DFT results

## ordered Hf0.5Zr0.5STe (space group P2/m)
rVV10 results
V/N: 27.4 A^3/atom

## AlSCl (space group P3m1)
HSE06+D3 results
V/N: 24.0 A^3/atom

## Hf6Al2N (space group Fm-3m)
PET-OMat-S (machine-learned potential) results
V/N: 18.6 A^3/atom

## SnNi2Se3 (space group P-3m1)
DFT-PBEsol results
V/N: 18.3 A^3/atom

## ordered Mg0.2Cd0.8S (space group R3m)
MACE-MPA-0 (machine-learned potential) results
V/N: 25.7 A^3/atom

## ordered SrNiSn0.5Si0.25Ge1.25 (space group Cm)
DFT-r2SCAN results
V/N: 20.7 A^3/atom

## Sc4CoPd2Zn (space group R-3m)
PET-OMat-S (machine-learned potential) results
V/N: 17.7 A^3/atom

## ordered ScZr0.5Ti1.5NbC4 (space group C2/m)
PET-OMAD-S (machine-learned potential) results
V/N: 11.1 A^3/atom

## NbCo2B2 (space group Cmc21)
DFT-PBEsol results
V/N: 9.5 A^3/atom

## CsLiTeBr2Cl4 (space group C2)
DFT-HSE06 results
V/N: 35.5 A^3/atom

## ordered BaZnSe0.5S1.5 (space group Pm)
MACE-MPA-0 (machine-learned potential) results
V/N: 34.1 A^3/atom

## ordered Mg0.75Cd0.25Te (space group Pm-3m)
DFT-r2SCAN results
V/N: 26.8 A^3/atom

## BaNiF6 (space group R-3m)
DFT-r2SCAN results
V/N: 13.5 A^3/atom

## WPt3Cu2 (space group P4/mmm)
DFT-r2SCAN results
V/N: 14.1 A^3/atom

## In2TeSe (space group Cm)
r²SCAN+D4 results
V/N: 30.6 A^3/atom

## Ag2ZnAlTe4 (space group C2)
r²SCAN+D4 results
V/N: 29.9 A^3/atom